Task: estimate the harmonic transition-state theory on optB88-vdW//rev-vdW-DF2 result for MoO<sub>2</sub>* → MoO* + O* on Mo(321) precovered with 16.2 Si/nm² (slab cell with a surface area of 1.11 nm²) (remark: the same calculation in rev-vdW-DF2 missed its lab check on clean surfaces' barriers; the surface itself rearranges; the barrier may be far too high, as the path may not begin at the reactant's lowest pose; the saddle has no imaginary mode on a rigid slab).
Answer: log10 of the forward rate constant in s⁻¹ at 200 °C -2.1, log10 of the forward rate constant in s⁻¹ at 300 °C 0.6 and log10 of the forward rate constant in s⁻¹ at 400 °C 2.6

Task: estimate the harmonic transition-state theory on RPBE//rev-vdW-DF2 result for the reaction CH3CC* → CH2CC* + H* on Ru(10-15).
Answer: log10 of the forward rate constant in s⁻¹ at 200 °C 7.8, log10 of the forward rate constant in s⁻¹ at 300 °C 8.6, log10 of the forward rate constant in s⁻¹ at 400 °C 9.2 and log10 of the reverse reaction rate per site in s⁻¹ at unit coverages and 300 °C 7.6

Task: estimate the harmonic transition-state theory on rev-vdW-DF2 result for the H-transfer step from adsorbed CH<sub>3</sub>C(C)CH to the Ir(111) surface, CH<sub>3</sub>C(C)CH* → CH<sub>3</sub>C(C)C* + H* (remark: this method missed its lab check on barriers).
Answer: log10 of the forward rate constant in s⁻¹ at 200 °C 5.3, log10 of the forward rate constant in s⁻¹ at 300 °C 6.7, log10 of the forward rate constant in s⁻¹ at 400 °C 7.7 and log10 of the reverse reaction rate per site in s⁻¹ at unit coverages and 300 °C 8.6

Q: What does harmonic transition-state theory on optB88-vdW//rev-vdW-DF2 give for B–Cl bond cleavage in adsorbed BCl on Rh(111), leaving B* and Cl* (remark: the same calculation in rev-vdW-DF2 missed its lab check on barriers)?
A: The log10 of the forward rate constant in s⁻¹ at 200 °C is 0.8, the log10 of the forward rate constant in s⁻¹ at 300 °C is 2.8, the log10 of the forward rate constant in s⁻¹ at 400 °C is 4.2 and the log10 of the reverse reaction rate per site in s⁻¹ at unit coverages and 300 °C is 6.1.

Q: What does harmonic transition-state theory on RPBE//rev-vdW-DF2 give for the reaction MoO(NH2)Cl4* → MoO(NH2)Cl3* + Cl* on Mo/N-terminated β-Mo2N(001)?
A: The log10 of the forward rate constant in s⁻¹ at 200 °C is 11.3, the log10 of the forward rate constant in s⁻¹ at 300 °C is 11.6, the log10 of the forward rate constant in s⁻¹ at 400 °C is 11.7 and the log10 of the reverse reaction rate per site in s⁻¹ at unit coverages and 300 °C is -15.5.